Computed values

* Ba2Zn2Ge (space group C2/c): PET-OMAD-S (machine-learned potential) (remark: doubtful: it relaxed to a cell whose proportions differ from the given one's by over 8%; without LO-TO splitting) maximum zone-center phonon frequency (no LO-TO splitting) 166 cm-1
* COSe (space group R3m), (10-10) in-plane biaxial strain of +1.5%: HSE06+D3 (remark: without LO-TO splitting) maximum zone-center phonon frequency (no LO-TO splitting) 2066 cm-1
* C22H8S6 (space group P-1): rVV10 (remark: without LO-TO splitting) maximum zone-center phonon frequency (no LO-TO splitting) 3126 cm-1
* Ni8Ga (space group I4/mmm): PET-OMat-S (machine-learned potential) (remark: without LO-TO splitting) maximum zone-center phonon frequency (no LO-TO splitting) 265 cm-1